Computed values

When a (10-10)-oriented wurtzite zinc telluride surface (P6_3mc) (11.1 Å thick layer) is calculated with PBEsol, the average nearest-neighbor distance is 2.582 Å, the distance between the top and bottom atomic planes of the slab is 9.126 Å and the minimum distance between any two atoms is 2.518 Å.
When a (0 1 0)-oriented InGaAlAs3 surface (Imm2) (6.2 Å thick layer) is calculated with PBE, the average nearest-neighbor distance is 2.522 Å, the distance between the top and bottom atomic planes of the slab is 4.776 Å and the minimum distance between any two atoms is 2.470 Å.
We ran PBEsol on a (11-20)-oriented Ti4C3N surface (R-3m) (7.6 Å thick layer) and found that its average nearest-neighbor distance is 2.061 Å, its distance between the top and bottom atomic planes of the slab is 6.088 Å and its minimum distance between any two atoms is 1.996 Å.
We ran PBE on a (0 0 1)-oriented In2MoO6 surface (P4_2/mnm) (9.6 Å thick layer) and found that its average nearest-neighbor distance is 1.969 Å, its distance between the top and bottom atomic planes of the slab is 7.719 Å and its minimum distance between any two atoms is 1.882 Å.
We ran PBEsol on the (100) surface of Ga5As4Sb (Imm2) (4.1 Å film) and found that its average nearest-neighbor distance is 2.435 Å, its distance between the top and bottom atomic planes of the slab is 3.129 Å and its minimum distance between any two atoms is 2.412 Å.
We ran PBE on a (1 0 0)-oriented WReCo2P2 surface (Pmn2_1) (5.7 Å thick layer) and found that its average nearest-neighbor distance is 2.267 Å, its distance between the top and bottom atomic planes of the slab is 4.219 Å and its minimum distance between any two atoms is 2.175 Å.
When the (110) surface of PbLi2Sn (Fm-3m) (5.0 Å film) is calculated with PBE, the average nearest-neighbor distance is 2.947 Å, the distance between the top and bottom atomic planes of the slab is 2.712 Å and the minimum distance between any two atoms is 2.929 Å.
When a (0 0 1)-oriented WMo2Si6 surface (C222) (19.8 Å thick layer) is calculated with PBEsol, the average nearest-neighbor distance is 2.517 Å, the distance between the top and bottom atomic planes of the slab is 17.61 Å and the minimum distance between any two atoms is 2.427 Å.
When the (1 1 0) surface of orthorhombic tridymite (silica) (C222_1) (13.1 Å thick layer) is calculated with PBEsol, the average nearest-neighbor distance is 1.586 Å, the distance between the top and bottom atomic planes of the slab is 11.60 Å and the minimum distance between any two atoms is 1.531 Å.
We ran PBEsol on a (0 1 0)-oriented FeNiB2 surface (Pmn2_1) (10.2 Å thick layer) (remark: doubtful) and found that its average nearest-neighbor distance is 1.938 Å, its distance between the top and bottom atomic planes of the slab is 9.055 Å and its minimum distance between any two atoms is 1.808 Å.
We ran PBEsol on the (11-20) surface of AgGaO2 (silver gallium oxide) (P3m1) (9.4 Å thick layer) and found that its average nearest-neighbor distance is 1.937 Å, its distance between the top and bottom atomic planes of the slab is 8.829 Å and its minimum distance between any two atoms is 1.775 Å.
We ran r2SCAN on a (1 0 0)-oriented ordered Ge0.5Si0.5O2 surface (Cmmm) (9.1 Å thick layer) and found that its average nearest-neighbor distance is 1.766 Å, its distance between the top and bottom atomic planes of the slab is 8.556 Å and its minimum distance between any two atoms is 1.687 Å.
When the (010) surface of MgCdZn2O4 (Amm2) (3.9 Å film) is calculated with r2SCAN, the average nearest-neighbor distance is 1.941 Å, the distance between the top and bottom atomic planes of the slab is 2.811 Å and the minimum distance between any two atoms is 1.915 Å.
When a (11-20)-oriented rhombohedral aluminum carbide surface (R-3m) (6.7 Å thick layer) is calculated with PBE, the average nearest-neighbor distance is 1.959 Å, the distance between the top and bottom atomic planes of the slab is 5.184 Å and the minimum distance between any two atoms is 1.929 Å.
When the (0 0 1) surface of karrooite (magnesium dititanate) (5.0 Å thick layer) is calculated with r2SCAN, the average nearest-neighbor distance is 1.815 Å, the distance between the top and bottom atomic planes of the slab is 4.059 Å and the minimum distance between any two atoms is 1.683 Å.
We ran PBEsol on a (0 0 1)-oriented cubic sodium thiophosphate surface (10.4 Å thick layer) and found that its average nearest-neighbor distance is 2.345 Å, its distance between the top and bottom atomic planes of the slab is 9.397 Å and its minimum distance between any two atoms is 2.051 Å.